Calculated properties

dried amorphous SiO₂ surface with strained, exposed Si and a free OH density of 1.4 nm⁻², N atom (in C9H24N3Zr; bonded to 2 C and Zr; N-C 1.45 to 1.47 Å, N-Zr 2.12 Å) of reacted Zr(NEtMe)4 (split into C9H24N3Zr (on O and Si) and C3H8N (on Si)), coverage = 0.69/nm2
functional: HSE06 ΔSCF on r2SCAN+rVV10 geometries
remark: not checked against measurements; one small patch, and a learned potential made the glass; the surface is metastable, as it has a lower form; other products may be lower
shift in nitrogen 1s binding energy from that of nitrogen bonded to 2 C and Zr in gaseous tetrakis(ethylmethylamino)zirconium: -0.31 eV